HfTiAl2 (I4/mmm), (112) surface
functional: DFT (r2SCAN)
work function: 4.19 eV

Sr2NdN2Cl (P-3m1), (01-12) facet
functional: band alignment in G0W0 (on r²SCAN's bands)
remark: 4f levels left out
ionisation energy by G0W0: 3.72 eV
electron affinity by G0W0 at the most stable face: 1.48 eV

ε-titanium monoxide
functional: DFT (r2SCAN)
energy of formation: -2.80 eV per atom
lab value: TiO (phase not stated): formation enthalpy -519.7 kJ/mol (298 K)

Ba3MgAu5 (P-62m)
functional: DFT (r2SCAN)
bulk modulus: 44 GPa